Calculated properties

Within DFT (r2SCAN), orthorhombic ThFe2CSi [Cmcm] is found to have a density of states within about 0.4 eV of the Fermi level of 0.645 states/eV per atom.

1T'-molybdenum ditelluride was studied in PBE+D3(BJ), where its density of states within about 0.4 eV of the Fermi level equals 0.368 states/eV per atom.

Within DFT (PBEsol), N substituting for C (next to 3 Si and 1 Sn) in GeSi3C3Sn [P3m1] (8.33% N) is found to have a density of states within about 0.4 eV of the Fermi level of 0.210 states/eV per atom.

Within RPBE, Cd substituting for Na in Na2BaNBr [P4/mmm] (6.25% Cd) is found to have a density of states within about 0.4 eV of the Fermi level of 0.174 states/eV per atom.

Within SCAN, Ti substituting for Zr in ZrBr3 [P63/mcm] (1 in 6) (remark: doubtful: the average over energy may be far from the value at the Fermi level itself, and can even change the other way) is found to have a density of states within about 0.4 eV of the Fermi level of 0.226 states/eV per atom and a spin polarisation near the Fermi level of 47.48 %.

Within PBE+D3(BJ), germanium at the bismuth position (Ge_Bi) in cubic Sr4Bi3 [I-43d] (8.33% Ge substitution) (remark: doubtful) is found to have a density of states within about 0.4 eV of the Fermi level of 0.594 states/eV per atom.

Phosphorus at the selenium position (P_Se) (site 1 of 3) in trigonal Ge2SSe3 [P3m1] (substituted fraction x = 1/12) was studied in PBE+D3 (remark: doubtful), where its density of states within about 0.4 eV of the Fermi level equals 0.312 states/eV per atom.

A neutral H interstitial in Sr3Ir2O7 [Ccce] (48-atom cell) was studied in r2SCAN+rVV10, where its density of states within about 0.4 eV of the Fermi level equals 0.441 states/eV per atom.

A neutral C vacancy in Hf2CSn MAX phase [P63/mmc] (32-atom cell) was studied in DFT (PBEsol) (remark: doubtful), where its density of states within about 0.4 eV of the Fermi level equals 0.392 states/eV per atom.

Within DFT (PBE), CaGa4 [C2/m] is found to have a density of states within about 0.4 eV of the Fermi level of 0.236 states/eV per atom.

Within AM05, Ti2AlC MAX phase [P6_3/mmc] is found to have a density of states within about 0.4 eV of the Fermi level of 0.384 states/eV per atom.

Within DFT (PBEsol), a neutral vacant nitrogen site (Va_N) (site 5 of 5) in orthorhombic Hf2Ti2NbN5 [Imm2] (50-atom simulation cell) is found to have a density of states within about 0.4 eV of the Fermi level of 0.398 states/eV per atom.

Within DFT-LDA, Ag substituting for Au (site 1 of 2) in AuSn2In2 [C2] (1 in 6) is found to have a density of states within about 0.4 eV of the Fermi level of 0.415 states/eV per atom.

Within DFT (PBEsol), orthorhombic Fe2Co3Ni3 [Pmmm] is found to have a density of states within about 0.4 eV of the Fermi level of 0.909 states/eV per atom, a spin polarisation near the Fermi level of -52.29 % and a largest spin moment on one atom of 2.707 μB.

Cl substituting for N (next to 3 Mo and 3 Ta) in TaWMoN3 [P3m1] (1 in 12) was studied in DFT (PBEsol), where its density of states within about 0.4 eV of the Fermi level equals 0.349 states/eV per atom.

Within DFT-LDA, a neutral S-on-Se antisite (site 2 of 3) in Nb2W2S5Se3 [P3m1] (48-atom cell) is found to have a density of states within about 0.4 eV of the Fermi level of 0.371 states/eV per atom.

Within AM05, B substituting for C in NbMoCSi [P3m1] (11.1% B) (remark: doubtful: the average over energy may be far from the value at the Fermi level itself, and can even change the other way) is found to have a density of states within about 0.4 eV of the Fermi level of 0.617 states/eV per atom.

A neutral lead antisite on the silicon site (Pb_Si) (site 4 of 4) in monoclinic PbSi4Ge5 [Cm] (30-atom simulation cell) was studied in LAK, where its density of states within about 0.4 eV of the Fermi level equals 0.099 states/eV per atom.

Within DFT (PBE), rhombohedral Zr4MoC5 [R-3m] is found to have a density of states within about 0.4 eV of the Fermi level of 0.259 states/eV per atom.

Within DFT (PBE), La4Mn2FeCoSn4 [I-42m] is found to have a density of states within about 0.4 eV of the Fermi level of 1.132 states/eV per atom, a spin polarisation near the Fermi level of -29.30 % and a largest spin moment on one atom of 3.468 μB.

B2 nickel monoaluminide was studied in vdW-DF, where its density of states within about 0.4 eV of the Fermi level equals 0.468 states/eV per atom.

Within DFT (r2SCAN), Ta substituting for Ti (3-fold site) in Ti3W3Al2C4 [P-3m1] (1 in 12) is found to have a density of states within about 0.4 eV of the Fermi level of 0.339 states/eV per atom.

Within DFT-LDA, tin at the indium position (Sn_In) in Zr2InC MAX phase (substituted fraction x = 1/8) is found to have a density of states within about 0.4 eV of the Fermi level of 0.312 states/eV per atom.

Within DFT (PBE), tungsten at the niobium position (W_Nb) in trigonal Ta2NbC3 [P-3m1] (substituted fraction x = 1/4) is found to have a density of states within about 0.4 eV of the Fermi level of 0.329 states/eV per atom.

Gold at the mercury position (Au_Hg) in cubic LiMgPdHg [F-43m] (substituted fraction x = 1/8) was studied in DFT (PBE), where its density of states within about 0.4 eV of the Fermi level equals 0.342 states/eV per atom.

hexagonal Fe2SnGe [P-6m2] was studied in DFT (PBEsol), where its density of states within about 0.4 eV of the Fermi level equals 0.821 states/eV per atom, its spin polarisation near the Fermi level equals -40.36 % and its largest spin moment on one atom equals 1.572 μB.

Within DFT-LDA, trigonal Si3CGe2 [P3m1] is found to have a density of states within about 0.4 eV of the Fermi level of 0.140 states/eV per atom.

Antimony at the tin position (Sb_Sn) (site 1 of 3) in trigonal SiSn [P3m1] (substituted fraction x = 1/12) was studied in DFT (r2SCAN) (remark: doubtful), where its density of states within about 0.4 eV of the Fermi level equals 0.222 states/eV per atom.

Within DFT (PBEsol), a neutral Co-on-Si antisite (next to 2 Co and 2 Ni) in Co3NiSi8 [Cmmm] (24-atom cell) is found to have a density of states within about 0.4 eV of the Fermi level of 0.406 states/eV per atom, a spin polarisation near the Fermi level of -2.09 %, a net spin moment of the cell of 1.516 μB and a largest spin moment on one atom of 1.075 μB.

Within DFT (r2SCAN), monoclinic VNbSe5 [P2/m] is found to have a density of states within about 0.4 eV of the Fermi level of 0.440 states/eV per atom.

Within DFT (PBE), a nanosheet of SrHfSe6 (remark: doubtful) is found to have a density of states within about 0.4 eV of the Fermi level of 0.341 states/eV per atom.

Within DFT (PBE), trigonal Mo2Ta2CN3 [P3m1] is found to have a density of states within about 0.4 eV of the Fermi level of 0.317 states/eV per atom.